DFT results

According to r2SCAN, Hf2Ni2Ir (P4/mbm) has an interband imaginary permittivity ε″ at 3 eV of 16 and an interband imaginary permittivity ε″ at 5 eV of 12.
At the r2SCAN level, PdIn3Sn (C2/m) shows an interband imaginary permittivity ε″ at 3 eV of 9.5 and an interband imaginary permittivity ε″ at 5 eV of 3.7.
According to r2SCAN, Mg2Ag3Al (Cmmm) has an interband imaginary permittivity ε″ at 3 eV of 8.3 and an interband imaginary permittivity ε″ at 5 eV of 2.1.
According to r2SCAN+rVV10, In2BiTe (R-3m) has an interband imaginary permittivity ε″ at 3 eV of 17 and an interband imaginary permittivity ε″ at 5 eV of 5.6.
At the r2SCAN level, CaAu10Bi (Pmmm) shows an interband imaginary permittivity ε″ at 3 eV of 9.7 and an interband imaginary permittivity ε″ at 5 eV of 5.5.
At the r2SCAN level, Pt2Cu2ZnGa2 (C2/m) shows an interband imaginary permittivity ε″ at 3 eV of 9.9 and an interband imaginary permittivity ε″ at 5 eV of 8.5.
According to r2SCAN, Pd6CuSn2 (P4_2/mnm) has an interband imaginary permittivity ε″ at 3 eV of 8.4 and an interband imaginary permittivity ε″ at 5 eV of 6.0.
According to r2SCAN, Hf3Pd7 (C2/m) has an interband imaginary permittivity ε″ at 3 eV of 21 and an interband imaginary permittivity ε″ at 5 eV of 12.
At the r2SCAN level, ZrMnAs2 (P4/nmm) shows an interband imaginary permittivity ε″ at 3 eV of 16 and an interband imaginary permittivity ε″ at 5 eV of 11.
At the r2SCAN level, InZrS2 (R3m) shows an interband imaginary permittivity ε″ at 0.5 eV of 19, an interband imaginary permittivity ε″ at 0.75 eV of 23, an interband imaginary permittivity ε″ at 1 eV of 24, an interband imaginary permittivity ε″ at 1.25 eV of 11, an interband imaginary permittivity ε″ at 1.5 eV of 3.3 and an interband imaginary permittivity ε″ at 2 eV of 1.4.
At the r2SCAN level, SrMg10Ag2 (Fmmm) shows an interband imaginary permittivity ε″ at 0.5 eV of 142, an interband imaginary permittivity ε″ at 0.75 eV of 61, an interband imaginary permittivity ε″ at 1 eV of 35, an interband imaginary permittivity ε″ at 1.25 eV of 27, an interband imaginary permittivity ε″ at 1.5 eV of 22 and an interband imaginary permittivity ε″ at 2 eV of 13.
According to r2SCAN, LaIrGeSi (Cmcm) has an interband imaginary permittivity ε″ at 0.5 eV of 49, an interband imaginary permittivity ε″ at 0.75 eV of 33, an interband imaginary permittivity ε″ at 1 eV of 22, an interband imaginary permittivity ε″ at 1.25 eV of 16, an interband imaginary permittivity ε″ at 1.5 eV of 14 and an interband imaginary permittivity ε″ at 2 eV of 15.
At the r2SCAN level, Ti2C (Pbcn) shows an interband imaginary permittivity ε″ at 3 eV of 12 and an interband imaginary permittivity ε″ at 5 eV of 8.5.
At the r2SCAN level, MgPd8Ga2 (C2/m) shows an interband imaginary permittivity ε″ at 0.5 eV of 66, an interband imaginary permittivity ε″ at 0.75 eV of 40, an interband imaginary permittivity ε″ at 1 eV of 34, an interband imaginary permittivity ε″ at 1.25 eV of 30, an interband imaginary permittivity ε″ at 1.5 eV of 23 and an interband imaginary permittivity ε″ at 2 eV of 17.
According to r2SCAN, ZnIn2Sn (P4/mmm) has an interband imaginary permittivity ε″ at 3 eV of 4.2 and an interband imaginary permittivity ε″ at 5 eV of 0.86.
At the r2SCAN level, Sr3Au2Zn9 (Immm) shows an interband imaginary permittivity ε″ at 0.5 eV of 118, an interband imaginary permittivity ε″ at 0.75 eV of 64, an interband imaginary permittivity ε″ at 1 eV of 41, an interband imaginary permittivity ε″ at 1.25 eV of 30, an interband imaginary permittivity ε″ at 1.5 eV of 24 and an interband imaginary permittivity ε″ at 2 eV of 14.
At the r2SCAN level, MgHf2Zr2 (C2/c) shows an interband imaginary permittivity ε″ at 0.5 eV of 86, an interband imaginary permittivity ε″ at 0.75 eV of 62, an interband imaginary permittivity ε″ at 1 eV of 43, an interband imaginary permittivity ε″ at 1.25 eV of 31, an interband imaginary permittivity ε″ at 1.5 eV of 27 and an interband imaginary permittivity ε″ at 2 eV of 24.
According to r2SCAN, Y8GaSe4S3 (R-3m) has an interband imaginary permittivity ε″ at 3 eV of 4.9 and an interband imaginary permittivity ε″ at 5 eV of 6.3.
At the r2SCAN level, Ta4BP (P4/mcc) shows an interband imaginary permittivity ε″ at 0.5 eV of 59, an interband imaginary permittivity ε″ at 0.75 eV of 47, an interband imaginary permittivity ε″ at 1 eV of 43, an interband imaginary permittivity ε″ at 1.25 eV of 37, an interband imaginary permittivity ε″ at 1.5 eV of 33 and an interband imaginary permittivity ε″ at 2 eV of 24.
At the r2SCAN+rVV10 level, La4HfAs5 (I4) shows an interband imaginary permittivity ε″ at 3 eV of 10 and an interband imaginary permittivity ε″ at 5 eV of 8.7.
According to r2SCAN, V2Au3 (P4/nmm) has an interband imaginary permittivity ε″ at 3 eV of 16 and an interband imaginary permittivity ε″ at 5 eV of 11.
According to r2SCAN, Sr2Ga5Ge (Cmcm) has an interband imaginary permittivity ε″ at 0.5 eV of 37, an interband imaginary permittivity ε″ at 0.75 eV of 37, an interband imaginary permittivity ε″ at 1 eV of 28, an interband imaginary permittivity ε″ at 1.25 eV of 27, an interband imaginary permittivity ε″ at 1.5 eV of 27 and an interband imaginary permittivity ε″ at 2 eV of 27.
According to r2SCAN, Ca4InGa2 (R-3m) has an interband imaginary permittivity ε″ at 0.5 eV of 57, an interband imaginary permittivity ε″ at 0.75 eV of 36, an interband imaginary permittivity ε″ at 1 eV of 27, an interband imaginary permittivity ε″ at 1.25 eV of 36, an interband imaginary permittivity ε″ at 1.5 eV of 24 and an interband imaginary permittivity ε″ at 2 eV of 16.
At the r2SCAN level, Sr2Ni2Rh (Immm) shows an interband imaginary permittivity ε″ at 3 eV of 12 and an interband imaginary permittivity ε″ at 5 eV of 4.7.
According to r2SCAN, VCr2Ru (F-43m) has an interband imaginary permittivity ε″ at 3 eV of 28 and an interband imaginary permittivity ε″ at 5 eV of 12.
According to r2SCAN, ScNi4Sn (F-43m) has an interband imaginary permittivity ε″ at 0.5 eV of 86, an interband imaginary permittivity ε″ at 0.75 eV of 49, an interband imaginary permittivity ε″ at 1 eV of 36, an interband imaginary permittivity ε″ at 1.25 eV of 35, an interband imaginary permittivity ε″ at 1.5 eV of 16 and an interband imaginary permittivity ε″ at 2 eV of 23.
At the r2SCAN level, La3Sc2S7 (C2/m) shows an interband imaginary permittivity ε″ at 3 eV of 1.6 and an interband imaginary permittivity ε″ at 5 eV of 8.3.
According to r2SCAN, ScPdCuSi2 (I-4m2) has an interband imaginary permittivity ε″ at 0.5 eV of 26, an interband imaginary permittivity ε″ at 0.75 eV of 38, an interband imaginary permittivity ε″ at 1 eV of 26, an interband imaginary permittivity ε″ at 1.25 eV of 20, an interband imaginary permittivity ε″ at 1.5 eV of 14 and an interband imaginary permittivity ε″ at 2 eV of 15.
At the r2SCAN+rVV10 level, K2LiTlSb2 (Ibam) shows an interband imaginary permittivity ε″ at 3 eV of 7.6 and an interband imaginary permittivity ε″ at 5 eV of 6.9.
At the r2SCAN level, SrPdGa2Si (Imm2) shows an interband imaginary permittivity ε″ at 3 eV of 15 and an interband imaginary permittivity ε″ at 5 eV of 6.5.
At the r2SCAN level, Mg4Ni5Bi4 (R3m) shows an interband imaginary permittivity ε″ at 3 eV of 14 and an interband imaginary permittivity ε″ at 5 eV of 14.
At the r2SCAN level, Ca3HfTa3N8 (R-3m) shows an interband imaginary permittivity ε″ at 3 eV of 9.6 and an interband imaginary permittivity ε″ at 5 eV of 3.3.